Calculated properties

compound, system, method, result
the gas-phase reaction Ru(C2H5)Cp(CO)2 + Si(NH2)(OSiH3)3 → Ru(NH2)Cp(CO)2 + Si(OSiH3)3(CH2CH3), second reactant: a molecular model of an amino group on oxide; surface modeled: silicon oxynitride, ωB97X-D3(BJ), "Ru-N distance (new bond, first product) 2.08 angstrom; first-product Mayer bond order for the newly created Ru–N bond 0.93; Hirshfeld stockholder charge on the first product's ruthenium atom 0.37 e; interatomic distance R(Si-C) of the newly created bond in the second product 1.84 angstrom; Mayer's bond order for the new silicon-carbon bond in the second-listed product 1.16; Hirshfeld charge q(Si) at the reaction site of product 2 0.56 e"
gas-phase protolysis Ru(Me-amd)2(CO)2 + HCOOH → Ru(Me-amd)(HCOO)(CO)2 + HMe-amd, "HMe-amd: N,N'-dimethylacetamidine, Me-amd: N,N'-dimethylacetamidinate", ωB97X-D3(BJ), R_Ru–N (reacting bond in reactant 1) 2.09 angstrom; first-reactant Mayer bond order for the Ru–N bond that undergoes reaction 1.02; q_Hirshfeld(Ru) in the first reactant 0.42 e; internuclear distance of the reacting H–O bond in the second reactant 0.97 angstrom; BO_Mayer(H–O) of the reacting bond in reactant 2 0.95